Compound & System & Method & Remark & Result \\
\hline
formation of [TeO2(C6H4O2)(OH)2]²⁻(aq) and H⁺(aq) from [TeO(C6H4O2)(OH)3]⁻(aq) & ligand, in any protonation state: catecholate & PBE0-D3(BJ)/SMD//B3LYP-D4 with 12 explicit outer waters & the same calculation in ωB97M-V/SMD missed its lab check; the method's mean absolute error on like measurements is 2.2 log units & pKa at 25 °C 8.5 \\
non-crystalline Ga-Zn oxide of metal composition Ga:Zn = 5:1 & O atom (bonded to 3 Ga at 1.80 to 1.92 Å), defect-free, melt-quenched sample 3 & HSE06 on r2SCAN geometries & such values missed their lab check; a learned potential made the glass & quadrupole coupling C_Q of ¹⁷O 5.59 MHz \\
near-interfacial B_Ge defect with H incorporated in GeO2-on-Ge(001) & in the germanium, 3.6 Å away from interface 1 & HSE06 hybrid DFT & one site in one model; shallow levels aren't counted & stable charge with the Fermi level at the VBM of Ge 0.00 e; stable charge with the Fermi level at the CBM of Ge -2 e \\
reaction of adsorbed H2 with adsorbed I to give adsorbed HI and adsorbed H on the (100) surface of HfN terminated by both Hf and N & - & harmonic transition-state theory on rev-vdW-DF2 & this method missed its lab check on barriers; freeing the products takes more than this barrier; the path's real top is probably higher; only an estimate, as no saddle converged; a reactant or product has no intact minimum & log10 of the forward rate constant in s⁻¹ (200 °C, per site at unit coverages) -8.4; log10 of the forward rate constant in s⁻¹ (300 °C, per site at unit coverages) -4.9; log10 of the forward rate constant in s⁻¹ (400 °C, per site at unit coverages) -2.4 \\